Computed values

AlHfIrMg [F-43m, #216]
functional: DFT (PBEsol)
softest optical mode frequency at q = 0 (negative if unstable): 139.2 cm-1
mean clamped-ion dielectric constant: 18.04
photon energy at which the absorption coefficient reaches 10 μm⁻¹: 1.735 eV
reflectance (589 nm): 47.68 %
optical constant n at 589 nm: 4.920
optical constant k at λ = 589 nm: 1.602

NbSiSb [P4/nmm]
functional: DFT (PBEsol)
volume per atom: 17.9 Å³/atom

Cs2HgSiSe4 [I-4]
functional: hybrid DFT (HSE06)
volume per atom: 34.3 Å³/atom

AlZn3 [P-6m2, #187]
functional: HISS
softest optical mode frequency at q = 0 (negative if unstable): 45.50 cm-1

Pt5Sn [P-1, #2]
functional: DFT (r2SCAN)
a: 4.049 Å
cell length b: 4.823 Å
unit-cell parameter c: 5.645 Å
D_calc: 18.96 g cm⁻³
mean nearest-neighbor separation: 2.794 Å
average nearest-neighbor distance around Sn (CN = 12): 2.831 Å

NaSr2AcTe2Se2 [P2/m], +3% uniaxial strain along [010], other dimensions held
functional: DD-r²SCANH
calculated minimum direct energy gap: 2.741 eV

Ag2Ga2LaSr [P-3m1, #164], +1.2% axial strain in the [11-20] direction
functional: DFT (r2SCAN)
remark: doubtful: the k-mesh, or the interpolation on it, may be too coarse
a: 4.672 Å
unit-cell parameter c: 7.979 Å
maximum first-shell bond length around strontium: 3.989 Å
average transverse strain: -0.729 %

SSnTe [I212121, #24], -1% axial strain in the [100] direction
functional: hybrid DFT (HSE06)
volume per atom: 35.7 Å³/atom

V4RhAu3 [I4/mmm], on the lattice of Ta4RhAu3
functional: HSE12
spin polarisation in the vicinity of the Fermi level: -41.43 %
maximum local spin moment: 2.434 μB

MnPtRhZn [F-43m, #216]
functional: r²SCAN-L
magnetic moment: 1.10 μB/atom

InKS2 [I-4m2, #119]
functional: mBJ
hole effective mass (harmonic mean over directions): 1.520 m0

B6Nb2W [R-3m, #166]
functional: PET-OMat-S (machine-learned potential)
volume per atom: 9.2 Å³/atom

F6LiMoTl [P312, #149]
functional: DFT (r2SCAN)
D_calc: 4.712 g cm⁻³
mean nearest-neighbor separation: 2.062 Å
a: 5.321 Å
unit-cell parameter c: 6.053 Å
mean distance d_avg of the 6 nearest atoms from the Mo site: 1.964 Å

Ag2HgS4Sn [I-42m, #121], -0.5% axial strain in the [001] direction
functional: DFT (PBEsol)
strain energy Es: 0.049 meV per atom
axial stress under uniaxial loading (tensile positive): -0.129 GPa

As4Hf3Ir4Zr [P-43m, #215]
functional: hybrid DFT (HSE06)
hole effective mass (harmonic mean over directions): 0.168 m0
ΔE_mix vs. F-43m ZrIrAs and F-43m HfIrAs: -1.147 meV per atom

BaGa2Se6Si [P1, #1]
functional: SOGGA11
remark: doubtful: it includes the strain energy of another functional's geometry
formation energy: -0.72 eV/atom

Pb2SSe3Sn2 [Pmm2, #25], +1.5% strain along [010], no Poisson relaxation
functional: DFT (PBEsol)
strain energy Es: 2.506 meV per atom
axial stress under uniaxial loading (tensile positive): 1.947 GPa

Co2Ge2Lu [I4/mmm, #139]
functional: MACE-MPA-0 (machine-learned potential)
remark: without LO-TO splitting
highest-frequency Γ mode without LO–TO splitting: 269 cm-1

Sr2Al2O5 [C2/m]
functional: DFT (PBEsol)
softest optical mode frequency at q = 0 (negative if unstable): 106.5 cm-1
mean clamped-ion dielectric constant: 3.515
orientationally averaged refractive index in the long-wavelength limit: 1.875

Al5Ga3N8 [P3m1, #156]
functional: hybrid DFT (HSE06)
calculated VBM–CBM gap: 4.37 eV

Ge4HfTa4Ti2Zr [Amm2, #38], pressurized to 4 GPa
functional: DFT (PBEsol)
density of states N(E) averaged over approximately EF ± 0.4 eV: 0.543 states/eV per atom

C2SiW [Pmn21, #31]
functional: MACE-MPA-0 (machine-learned potential)
softest optical mode frequency at q = 0 (negative if unstable): 94.30 cm-1

MgSc2Sn [P4/mmm, #123]
functional: PET-OMAD-S (machine-learned potential)
C44: 58.01 GPa
Poisson's ratio νH in the Hill approximation: 0.219
longitudinal sound speed in the polycrystalline material: 5.116 km/s
transverse sound velocity vt of the polycrystalline aggregate: 3.067 km/s
Debye temperature from elastic wave velocities: 363.4 K

GeIn4O14Si3 [Pm, #6]
functional: DFT (r2SCAN)
volume per atom: 12.0 Å³/atom